{"formula": "orthorhombic SrGeVO4", "sg": "Pnma, No. 62", "xc": "PBE+U", "lattice constant a [Å]": 11.96, "cell length b [Å]": 6.773, "c lattice constant [Å]": 5.162}
{"formula": "MgCdTe2", "sg": "P3m1", "xc": "PBEsol", "density [g cm⁻³]": 4.809, "mean NN distance [Å]": 2.797, "lattice constant a [Å]": 4.576, "c lattice constant [Å]": 22.39, "mean bond length between the Te site and its 4 nearest neighbours [Å]": 2.801}